Calculated properties

Task: estimate the DFT (r2SCAN) result for Ga2Al3As5(11-20) surface (No. 8) (film thickness 8.0 Å).
Answer: E_vac − E_VBM 5.48 eV

Task: estimate the DFT (PBE) result for the (100) surface of TeSe (C2) (5.6 Å film).
Answer: E_vac − E_VBM 5.46 eV

Q: What does DFT (r2SCAN) give for the (010) surface of TiO2 (Pnma) (9.4 Å film) (remark: doubtful: it includes the strain energy of another functional's geometry)?
A: The γ_surf is 0.64 J m-2.
When TiO2 (rutile, P42/mnm) is measured, the mean surface energy is 2.2 J/m² (surface enthalpy).

Q: What does DFT (PBE) give for ilmenite-type NiTiO3 (remark: not the ground state)?
A: The theoretical widest band gap in the vicinity of the Fermi level is 1.204 eV and the theoretical energy gap between occupied and unoccupied states is 1.204 eV.

Q: What does PET-OMat-S (machine-learned potential) give for AlIn3Sb4 (No. 221)?
A: The V/N is 27.8 Å³/atom.

Task: estimate the DFT (PBE) result for rock-salt YSb(001) surface (No. 225) (film thickness 12.2 Å).
Answer: theoretical E_gap 0.00 eV

Q: What does PET-OMat-S (machine-learned potential) give for a neutral vacancy on the cadmium sublattice (VCd) (next to 1 S and 3 Te) in Cd2STe (No. 160) (28-site supercell, all Δμ = 0 relative to the elemental phases)?
A: The energy of formation is 2.16 eV.

Q: What does MACE-MPA-0 (machine-learned potential) give for PtSeS (No. 14) (remark: doubtful: it relaxed to a cell whose proportions differ from the given one's by over 8%)?
A: The V/N is 25.4 Å³/atom.

Q: What does PET-OMat-S (machine-learned potential) give for a neutral B interstitial in LuThAl6 (P-6m2) (24-atom cell, from the pure elements)?
A: The energy of formation is 1.01 eV.

Q: What does DFT (PBE) give for phenacite-type Ge3N4(0001) surface (film thickness 7.8 Å)?
A: The electron affinity (EA) is 5.33 eV.

Task: estimate the PBE+D4 result for Sr2AgAuBi2(11-20) surface (No. 187) (film thickness 7.4 Å) (remark: doubtful: it includes the strain energy of another functional's geometry).
Answer: γ_surf 0.74 J m-2

Task: estimate the DFT (PBEsol) result for Rh2O3(II)-type In2O3(010) surface (film thickness 8.3 Å).
Answer: γ_surf 1.42 J m-2

Q: What does DFT (PBEsol) give for lithium substituting for nickel (LiNi) in Pt3NiAl4 (No. 146) (1 of 4 replaced)?
A: The substitution energy is 0.17 eV.

Q: What does MACE-MPA-0 (machine-learned potential) give for Sc2BiO4Br (No. 123)?
A: The single-crystal elastic constant C44 is 7.96 GPa and the isotropic Poisson ratio (VRH) is 0.357.

Task: estimate the DFT (PBEsol) result for dhcp Al(10-10) surface (film thickness 9.9 Å) (remark: doubtful: it includes the strain energy of another functional's geometry).
Answer: γ_surf 1.07 J m-2
In the lab, Al (Fm-3m) shows a mean surface energy of 0.98 J/m² (crystal-vapor).

Task: estimate the DFT (PBE) result for ZnAl2(10-10) surface (No. 164) (film thickness 7.3 Å).
Answer: γ_surf 0.96 J m-2